Simulation summary

LDA gives monoclinic BaMgTe4 (space group No. 14) a CBM effective mass of 0.38 m0. PBEsol predicts that ScBN2 (space group P3m1) (remark: doubtful) has a CBM effective mass of 0.92 m0. r2SCAN predicts that monoclinic In8P7As (space group No. 8) (-3% biaxial strain in the (010) plane, other dimensions held) has a CBM effective mass of 0.09 m0. PBEsol gives trigonal BAlAsSb (space group No. 156) a CBM effective mass of 0.25 m0. PBEsol predicts that trigonal Ga2AlAs3 (space group No. 156) (+2.4% biaxial strain in the (0001) plane, other dimensions held) has a CBM effective mass of 0.03 m0. PBE predicts that Ge2ZrTiO6 (space group Fm-3m) has a CBM effective mass of 0.28 m0. PBEsol predicts that tetragonal MgLu2O4 (space group No. 139) (on the lattice of MgLa2O4) has a CBM effective mass of 0.28 m0. PBE predicts that a nanosheet of Hf2SnS3Se3 (-3% biaxial strain in its plane) has a CBM effective mass of 0.33 m0.